First-principles data

Co3NiAl4 intermetallic [P3m1, no. 156]; rVV10; volume: 13.0 Å3/atom
Ag2CaI4 [C2/m]; PET-OMAD-S (machine-learned potential); volume: 35.4 Å3/atom